{"compound": "Heusler SnFe₂Ti", "space_group": "Fm-3m, No. 225", "method": "PET-OMat-S (machine-learned potential)", "minimum optical phonon frequency ω_min at the Γ point (imaginary modes negative) [cm^-1]": 226.6}
{"compound": "MoZr2C3", "space_group": "P3m1", "method": "r²SCAN", "minimum optical phonon frequency ω_min at the Γ point (imaginary modes negative) [cm^-1]": 71.09}
{"compound": "NaCsGe₂F₆", "space_group": "Pm, No. 6", "method": "HSE", "minimum optical phonon frequency ω_min at the Γ point (imaginary modes negative) [cm^-1]": 36.72}
{"compound": "PtSeTe", "space_group": "P-3m1, No. 164", "system": "-2.25% uniaxial strain along [1-100]", "method": "HSE06+D3(BJ)", "minimum optical phonon frequency ω_min at the Γ point (imaginary modes negative) [cm^-1]": 50.13}
{"compound": "SnGdN", "space_group": "P4/nmm, No. 129", "method": "GGA-PBEsol", "minimum optical phonon frequency ω_min at the Γ point (imaginary modes negative) [cm^-1]": 36.76}
{"compound": "ScRbTe₂", "space_group": "P-3m1, No. 164", "method": "PET-OMAD-S (machine-learned potential)", "minimum optical phonon frequency ω_min at the Γ point (imaginary modes negative) [cm^-1]": 61.73}
{"compound": "Fr2Mn2BrCl5", "space_group": "Amm2", "method": "GGA-PBEsol", "remark": "not the ground state", "minimum optical phonon frequency ω_min at the Γ point (imaginary modes negative) [cm^-1]": 24.25}
{"compound": "WRuO₅", "space_group": "I4mm, No. 107", "method": "HSE", "remark": "doubtful", "minimum optical phonon frequency ω_min at the Γ point (imaginary modes negative) [cm^-1]": -1061}
{"compound": "Ca2AgAs", "space_group": "Fm-3m", "method": "PBEsol+D3", "minimum optical phonon frequency ω_min at the Γ point (imaginary modes negative) [cm^-1]": 87.92}
{"compound": "Al₂Ni", "space_group": "Cmmm, No. 65", "method": "HSE", "minimum optical phonon frequency ω_min at the Γ point (imaginary modes negative) [cm^-1]": 118.3}
{"compound": "IrScMgSi", "space_group": "F-43m, No. 216", "method": "MACE-MPA-0 (machine-learned potential)", "minimum optical phonon frequency ω_min at the Γ point (imaginary modes negative) [cm^-1]": 112.2}
{"compound": "PdRhO₂ delafossite", "system": "-3% uniaxial strain along [11-20], other dimensions held", "method": "HSE", "minimum optical phonon frequency ω_min at the Γ point (imaginary modes negative) [cm^-1]": 154.3}
{"compound": "Ni₄CaO₈", "space_group": "R-3m, No. 166", "system": "+1.5% biaxial strain in the (0001) plane, other dimensions held", "method": "r²SCAN", "minimum optical phonon frequency ω_min at the Γ point (imaginary modes negative) [cm^-1]": 142.5}
{"compound": "Bi₄MgO₈", "space_group": "P-1, No. 2", "system": "+2% biaxial strain in the (001) plane, other dimensions held", "method": "r²SCAN", "minimum optical phonon frequency ω_min at the Γ point (imaginary modes negative) [cm^-1]": 29.71}
{"compound": "Li2InGaSe4", "space_group": "I-42m", "method": "GGA-PBEsol", "minimum optical phonon frequency ω_min at the Γ point (imaginary modes negative) [cm^-1]": 63.08}
{"compound": "ordered Sn₀.₅Ge₀.₅O₂", "space_group": "Pmmm, No. 47", "method": "rigid-ion Morse (force field)", "minimum optical phonon frequency ω_min at the Γ point (imaginary modes negative) [cm^-1]": 100.6}
{"compound": "MgCdSTe", "space_group": "Pmm2, No. 25", "system": "-2.25% biaxial strain in the (100) plane, other dimensions held", "method": "GGA-PBEsol", "minimum optical phonon frequency ω_min at the Γ point (imaginary modes negative) [cm^-1]": 44.59}
{"compound": "WMoNaCs₃O₈", "space_group": "P3m1, No. 156", "system": "+0.5% biaxial strain in the (0001) plane", "method": "GGA-PBEsol", "minimum optical phonon frequency ω_min at the Γ point (imaginary modes negative) [cm^-1]": 25.16, "one-third of the trace of the high-frequency dielectric tensor": 2.884, "direction-averaged n(0)": 1.698, "Δn (n_e − n_o)": 0.041}
{"compound": "1T-NbSe₂", "method": "HSE06+D3(BJ)", "minimum optical phonon frequency ω_min at the Γ point (imaginary modes negative) [cm^-1]": 160.4}
{"compound": "ordered Ta₀.₅Nb₀.₅N", "space_group": "Pmm2, No. 25", "method": "PET-MAD-S 1.6 (machine-learned potential)", "minimum optical phonon frequency ω_min at the Γ point (imaginary modes negative) [cm^-1]": 189.1}
{"compound": "CuAgBa₂Sb₂", "space_group": "P-6m2, No. 187", "system": "on the lattice of Ba2AgCuAs2", "method": "r²SCAN", "minimum optical phonon frequency ω_min at the Γ point (imaginary modes negative) [cm^-1]": 48.33}
{"compound": "FeZnSb", "space_group": "P4/nmm, No. 129", "system": "on the lattice of CuFeSb", "method": "PET-OMat-S (machine-learned potential)", "minimum optical phonon frequency ω_min at the Γ point (imaginary modes negative) [cm^-1]": 91.79}
{"compound": "Cu₄Ag", "space_group": "I4/m, No. 87", "method": "r²SCAN", "minimum optical phonon frequency ω_min at the Γ point (imaginary modes negative) [cm^-1]": 128.1}
{"compound": "Al₆As₅Sb", "space_group": "P3m1, No. 156", "method": "GGA-PBEsol", "minimum optical phonon frequency ω_min at the Γ point (imaginary modes negative) [cm^-1]": 38.82}
{"compound": "MgZn5Te6", "space_group": "P3m1", "system": "+1.6% biaxial strain in the (10-10) plane", "method": "r²SCAN", "minimum optical phonon frequency ω_min at the Γ point (imaginary modes negative) [cm^-1]": 24.06, "one-third of the trace of the high-frequency dielectric tensor": 7.285, "direction-averaged n(0)": 2.699}
{"compound": "GaFe₃", "space_group": "Immm, No. 71", "system": "+2% uniaxial strain along [010], other dimensions held", "method": "r²SCAN", "minimum optical phonon frequency ω_min at the Γ point (imaginary modes negative) [cm^-1]": 127.8}
{"compound": "BGa2As2Sb", "space_group": "P3m1", "method": "r²SCAN", "minimum optical phonon frequency ω_min at the Γ point (imaginary modes negative) [cm^-1]": 59.17, "mean κ_lat (T = 300 K) [W/(m K)]": 40.87, "κ_lat ⊥ c at 300 K [W/(m K)]": 45.24, "c-axis lattice thermal conductivity at 300 K [W/(m K)]": 32.14, "lattice thermal conductivity (κ_xx + κ_yy + κ_zz)/3 at 300 K with one isotope per element [W/(m K)]": 42.30}
{"compound": "Be₂HgSSe₂", "space_group": "P3m1, No. 156", "method": "GGA-PBEsol", "minimum optical phonon frequency ω_min at the Γ point (imaginary modes negative) [cm^-1]": 31.12}
{"compound": "Mg₂K₂AsSb", "space_group": "P4mm, No. 99", "method": "r²SCAN", "minimum optical phonon frequency ω_min at the Γ point (imaginary modes negative) [cm^-1]": 88.66, "mean κ_lat (T = 300 K) [W/(m K)]": 3.032, "κ_lat ⊥ c at 300 K [W/(m K)]": 3.942, "lattice thermal conductivity (κ_xx + κ_yy + κ_zz)/3 at 300 K with one isotope per element [W/(m K)]": 3.072}
{"compound": "ZnAt₂", "space_group": "P4₂/nmc, No. 137", "method": "r²SCAN+D3(BJ)", "minimum optical phonon frequency ω_min at the Γ point (imaginary modes negative) [cm^-1]": 19.79}
{"compound": "CuRu₄Ta₃", "space_group": "Pmmm, No. 47", "system": "+3% uniaxial strain along [001]", "method": "HSE", "minimum optical phonon frequency ω_min at the Γ point (imaginary modes negative) [cm^-1]": 85.53}
{"compound": "CdZnMg₂Se₄", "space_group": "Cm, No. 8", "system": "+2% biaxial strain in the (010) plane", "method": "GGA-PBEsol", "minimum optical phonon frequency ω_min at the Γ point (imaginary modes negative) [cm^-1]": 44.16, "one-third of the trace of the high-frequency dielectric tensor": 6.010, "direction-averaged n(0)": 2.452}